{"compound": "clean Ru(0001)", "system": "RuO4 adsorbed on a full inhibitor layer of methanethiol (bound by MeSH → CH3S* + ½ H2; 6.3 per nm²), less one molecule per cell,, 1.57 nm² cell", "method": "optB88-vdW//r²SCAN+rVV10", "remark": "not checked against measurements; the inhibitors move aside, over an unknown barrier", "adsorption energy for molecular (undissociated) adsorption, negative if favourable [eV]": -3.15}
{"compound": "bare W(110)", "system": "tetrakis(dimethylamido)hafnium adsorbed on a full inhibitor layer of methanesulfonic acid (bound by MeSO3H → CH3SO3* + ½ H2; 6.1 per nm²), less one molecule per cell,, 1.48 nm² cell", "method": "optB88-vdW//r²SCAN+rVV10", "remark": "not checked against measurements; its electronic state is in doubt", "adsorption energy for molecular (undissociated) adsorption, negative if favourable [eV]": -0.96}
{"compound": "amorphous SiO2 surface with an OH density of 4.1 nm⁻²", "system": "tetrakis(dimethylamido)hafnium adsorbed on a full inhibitor layer of methanesulfonic acid (bound by MeSO3H + OH* → CH3SO3* + H2O; 3.4 per nm²), less one molecule per cell,, 1.45 nm² cell", "method": "HSE06-D3(BJ)//r²SCAN+rVV10", "remark": "not checked against measurements; one patch of a glass that a learned potential made; the slab has a lower form", "adsorption energy for molecular (undissociated) adsorption, negative if favourable [eV]": -0.83}
{"compound": "a-Si3N4 surface bearing 4.3 NH2 groups and 4.3 NH groups per nm²", "system": "pinacolborane adsorbed, 1.16 nm² cell", "method": "r²SCAN+rVV10", "remark": "not checked against measurements; one patch of a glass that a learned potential made; the slab has a lower form", "adsorption energy for molecular (undissociated) adsorption, negative if favourable [eV]": -0.94}
{"compound": "clean Cu(111)", "system": "H2O adsorbed on a full inhibitor layer of butylphosphonic acid (bound by BuPO3H2 → PC4H10O3* + ½ H2; 5.4 per nm²), 1.48 nm² cell", "method": "RPBE//r²SCAN+rVV10", "remark": "r2SCAN+rVV10 missed its lab check on layers' densities and losses; includes a rearrangement of the surface", "adsorption energy for molecular (undissociated) adsorption, negative if favourable [eV]": 1.01}
{"compound": "amorphous Al2O3 with 7.2 OH per nm²", "system": "bis(ethylcyclopentadienyl)ruthenium adsorbed on a full inhibitor layer of butylphosphonic acid (bound by BuPO3H2 + OH* → PC4H10O3* + H2O; 5.4 per nm²), 1.11 nm² cell", "method": "ωB97M-V//r²SCAN+rVV10", "remark": "not checked against measurements; one patch of a glass that a learned potential made; the reference layer relaxed to a lower form; the slab has a lower form", "adsorption energy for molecular (undissociated) adsorption, negative if favourable [eV]": -0.85}